At the MS2 level, trigonal ordered AgGa0.5Al0.5O2 (space group P-3m1) (remark: doubtful: it includes the strain energy of another functional's geometry) shows an energy of formation of -1.60 eV/atom.
According to PBEsol, ZnCCo3 (space group Pm-3m) has an energy of formation of -0.04 eV/atom.
According to PBEsol, tetragonal ordered Mg0.5Zn0.5O (space group P-4m2) has an energy of formation of -2.09 eV/atom.
At the r²SCAN+SOC level, monoclinic SnPbGe2P2As2 (space group Cm) (superlattice, 2/2 stacking) (remark: doubtful: it includes the strain energy of another functional's geometry) shows an energy of formation of 0.10 eV/atom.